formula; space group; functional; ΔEf [eV atom⁻¹]
RbK₃I₄; #65; DFT-r2SCAN; -1.83